Calculated properties

At the r2SCAN+rVV10 level, polar orthorhombic HfO2 whose cation sites are 12.5% Gd and 6.25% Ge, with 3.12% of the O sites vacant to compensate (stress-free, single Hf26Gd4Ge2O62 special quasirandom structure, collective polarization reversal through the Pbcm intermediate with oxygen crossing the cation planes) (remark: not checked against measurements; includes an atom's hop to another site) shows a switching barrier of 177.2 meV per formula unit, an energy of the reversed state relative to the start, with the dopants left in place of 13.4 meV per formula unit and a spontaneous polarization (half the charge switched along c) of 74.2 μC/cm².
According to scalar-relativistic LDA, the chlorine–zirconium neutral-atom pair in isolation (lowest-lying state found, classical elastic scattering, repulsive part of the interaction, vs. relative kinetic energy) (remark: not checked against measurements) has a momentum-transfer cross section (at 100 eV) of 3.99 Å², a momentum-transfer cross section (at 300 eV) of 2.42 Å², a momentum-transfer cross section (at 1000 eV) of 1.19 Å² and a momentum-transfer cross section (at 3000 eV) of 0.572 Å².
At the harmonic transition-state theory on RPBE//rev-vdW-DF2 level, CHCHO* dissociation to C2H2* + O* at the (110) surface of molybdenum shows a log10 of the forward rate constant in s⁻¹ (200 °C) of 12.1, a log10 of the forward rate constant in s⁻¹ (300 °C) of 12.3, a log10 of the forward rate constant in s⁻¹ (400 °C) of 12.4 and a log10 of the backward rate constant in s⁻¹ (300 °C, per site at unit coverages) of -8.2.
At the r2SCAN+rVV10 level, SiH(NMe2)3 adsorbed on a free monolayer of h-BN (0.74 intact molecules per nm²) (remark: not checked against measurements) shows an adsorption energy (negative if bound) of -0.55 eV.
According to HISS + one-dimensional multiphonon theory with HSE06 coupling, a Cd-for-Hf substitution (CdHf) in monoclinic HfO2 (total magnetic moment 1 μB for q = -1 and 0 μB for q = -2) (remark: one charge is never the lowest (negative U); the host also self-traps holes; from an extrapolated curve; other routes probably dominate; such values missed their lab check badly, and real capture can be far faster) has a direct multiphonon capture cross-section at 300 K (hole capture at charge -2) of 9.8e-16 cm².
According to r2SCAN ΔSCF on r2SCAN+rVV10 geometries, a C atom (in C2H6AlO3; bonded to 2 H, O and Al) of the adsorbed product of the step O-AlMe2* + O3 → O-AlMe(CH2-OOOH)* (earlier: AlMe3 monomer binds at O-H and loses Me as CH4) on α-cristobalite SiO2(101) with 4.9 single silanols per nm² (coverage 0.61 per nm²) (remark: its lab check passed, but had no case like this; the product may have lower forms) has a core-level C 1s binding energy (from the vacuum level of the adsorbate-free surface, calibrated to one measured line) of 290.69 eV.
According to optB88-vdW//r2SCAN+rVV10, the reaction Mo(NtBu)2(NMe2)2 → Mo(NtBu)(NMe2)2* + NtBu* (Mo(NtBu)2(NMe2)2 = bis(tert-butylimido)bis(dimethylamido)molybdenum) at a full inhibitor layer of butanal (bound by butanal → C4H7O* + ½ H2; 4.0 per nm²) on pristine W(110) (surface cell area 1.48 nm²) (remark: not checked against measurements; from a constrained structure, not a true saddle; its electronic state is in doubt) has a transition-state energy (relative to the separated reactants) of 5.75 eV, an activation barrier (from the adsorbed state) of 6.74 eV and a shift of the transition-state energy by the inhibitor (inhibited less uninhibited surface, each at its best site) of 10.25 eV.
At the r2SCAN-D4//ωB97X-D3(BJ) (ωB97X-V for some structures) level, the product complex of the gas-phase oxygen transfer Ru(PhEt) + N2O → RuO(PhEt) + N2 (triplet; PhEt: ethylbenzene) (remark: not checked against measurements) shows an enthalpy at 298 K relative to the separated reactants of -332.3 kJ/mol.
According to HSE06 ΔSCF on r2SCAN geometries, an oxygen divacancy (VO–VO) in ZrHfO4 (Pc) (polar orthorhombic phase, Hf and Zr in alternate (001) planes, charge -2, on the O site with 2 Hf at 2.04 to 2.13 Å and 1 Zr at 2.17 Å and the O site with 2 Hf at 2.13 to 2.25 Å and 2 Zr at 2.13 to 2.26 Å, atom: O with 2 Hf at 2.06 to 2.15 Å and 2 Zr at 2.06 to 2.82 Å, 4.4 Å from the defect) (remark: such values missed their lab check) has a core-level O 1s binding-energy shift (relative to the same site in the perfect crystal) of -0.68 eV and a core-level O 1s binding-energy shift (relative to the mean over O's sites in the perfect crystal) of -0.44 eV.
According to LAK on r2SCAN geometries, an O atom (bonded to 2 In, 1 Ga and 1 Zn; 2.91 Å from the defect) at an O vacancy (charge 0; the missing O was bonded to 1 In, 1 Ga and 1 Zn; nearest metals Zn at 1.6 Å, Ga at 1.9 Å, In at 1.9 Å, Ga at 2.6 Å and Ga at 3.0 Å) in amorphous InGaZnO4 (remark: such values missed their lab check; a learned potential made the glass) has a quadrupole coupling C_Q of ¹⁷O of -1.30 MHz.
At the ωB97M(2)//PBE0-D3(BJ) level, the gas-phase reaction Nb(NEtMe)5 → Nb(NHMe)(NEtMe)4 + C2H4 (remark: not checked against measurements) shows a reaction enthalpy at 298 K of 76.0 kJ/mol.
According to r2SCAN on r2SCAN+rVV10 geometries, a free-standing (100) film of 7 cation layers cut from monoclinic (P21/c) ZrO2 (bare) (remark: not checked against measurements) has a surface energy (mean of both faces) of 1.95 J/m2, an energy relative to the bulk monoclinic (P21/c) phase of 482.0 meV per cation and a magnitude of the difference between its faces' vacuum levels of 0.28 eV.
At the PBE0-D3(BJ)/SMD//B3LYP-D4 level, the aqueous cleavage of the Si-As bond of SiH2(OH)-AsH2 (a cluster model of arsenic-doped silicon) by OH⁻ (3 additional explicit water molecules, 1 M etchant, associative mechanism) (remark: this method missed its lab check) shows a Gibbs energy barrier at 25 °C (largest rise from the reactants or any minimum reached first) of 57.1 kJ/mol and a log10 of the Eyring rate per bond in s⁻¹ (25 °C, 1 mol/L of etchant) of 2.8.
According to detailed balance with unit sticking on rev-vdW-DF2, HiPr-amd adsorbed on Cu(111) (HiPr-amd: N,N'-diisopropylacetamidine) (remark: this method missed its lab check on binding energies) has a log10 of the desorption rate constant in s⁻¹ (200 °C) of 7.7, a log10 of the desorption rate constant in s⁻¹ (300 °C) of 9.5 and a log10 of the desorption rate constant in s⁻¹ (400 °C) of 10.8.
At the r2SCAN on HSE06 geometries level, a vacant N site complexed with a Mg-for-Si substitution (VN–MgSi) in beta-Si3N4 (charge -2, spin 1/2, on the N site with 3 Si at a mean 1.73 Å, about Cs symmetry, nucleus: Mg with 3 N at 1.99 to 2.00 Å, part of the defect, 2.72 Å from the atom with the most spin) (remark: the isotropic part lacks core polarization) shows an isotropic ²⁵Mg hyperfine coupling a of 1.16 MHz and an axial ²⁵Mg hyperfine coupling b (A∥ = a + 2b) of -1.14 MHz.
According to scalar-relativistic ωB97M-V, an isolated pair of neutral Ar and Bi atoms (lowest electronic state found, classical scattering by the repulsive part of the potential, by centre-of-mass energy) (remark: not checked against measurements) has a momentum-transfer cross section (at 100 eV) of 5.08 Å², a momentum-transfer cross section (at 300 eV) of 3.04 Å², a momentum-transfer cross section (at 1000 eV) of 1.59 Å² and a momentum-transfer cross section (at 3000 eV) of 0.811 Å².